DFT results

Within r²SCAN, In replacing Si (In_Si) in chalcopyrite MgSiAs2 in I-42d (on 1 of 16 sublattice sites) is found to have a lattice constant a of 5.937 Å, a lattice constant c of 10.73 Å, a mean distance from the doped site to its 4 nearest neighbours of 2.599 Å and a change in volume per atom of 1.094 %.

Within PET-MAD-S 1.6 (machine-learned potential), the (001) YLaGe3 surface in Cmcm (4.0 Å thick) is found to have a surface energy of 0.95 J/m2.

A two-dimensional structure of NbF4 in I4/mmm (1 monolayer) was studied in r²SCAN+D3(BJ), where its work function equals 5.26 eV.

Within r²SCAN, GaW2Si3 in P4mm is found to have a density of states within about 0.4 eV of the Fermi level of 0.300 states/eV per atom.

the (100) Ga5Ti2 surface in P4/mbm (13.6 Å thick) was studied in HSE, where its work function equals 3.91 eV.

Within MS-B86bl, Sr replacing vanadium (Sr_V) in B2 RuV in Pm-3m (on 1 of 16 sublattice sites) is found to have a substitution energy of 4.07 eV.

Within rev-vdW-DF2, the (100) surface of YRh2B2C in I4/mmm (9.4 Å film) (remark: doubtful: it includes the strain energy of another functional's geometry) is found to have a surface energy of 2.16 J/m2.

the (11-20) ordered Cd0.5Hg0.5S0.5Se0.5 surface in P3m1 (8.5 Å thick) was studied in GGA-PBEsol, where its ionization energy equals 5.74 eV.

Within GGA-PBEsol, a neutral Ta-on-Pt antisite (next to 6 Se) in a sheet of Pt3TaTeSe7 (36-atom cell) is found to have a density of states within about 0.4 eV of the Fermi level of 0.211 states/eV per atom.

Within r²SCAN, the (010) surface of YZr5N6 in C2/m (14.6 Å film) is found to have a work function of 2.59 eV.

A neutral vacancy on the Nb sublattice (V_Nb) (6-fold site) in a sheet of Nb2CSSe (35 atoms per supercell) was studied in r²SCAN, where its density of states within about 0.4 eV of the Fermi level equals 0.284 states/eV per atom.

the (010) ZnHgBeTe3 surface in Imm2 (6.4 Å thick) was studied in GGA-PBEsol, where its calculated smallest direct gap equals 1.141 eV.

Within HSE12s, TaO2I in Cmcm is found to have a calculated band gap of 1.53 eV.

Within r²SCAN, Al4ScLa3O12 in Im-3m (remark: doubtful) is found to have a hole mass (harmonic mean over directions) of 0.846 m_e.

the (100) Ga2PtHf2 surface in C2/m (9.0 Å thick) was studied in r²SCAN, where its work function equals 4.22 eV.

Al8Ni in I4/mmm was studied in GGA-PBEsol, where its density of states within about 0.4 eV of the Fermi level equals 0.429 states/eV per atom.